Simulation summary

r2SCAN+rVV10 with HSE06 band edges gives yttrium oxyfluoride (0001) [R-3m]/Ca3GeO(110) [Imma] an Ev(film) - Ev(substrate) of -5.49 eV and an Ec(film) - Ec(substrate) of 0.556 eV. r2SCAN+rVV10 with HSE06 band edges gives hafnium germanate (112) [I4_1/a]/hafnium silicate (100) [I4_1/amd] an Ev(film) - Ev(substrate) of 0.455 eV and an Ec(film) - Ec(substrate) of -0.592 eV.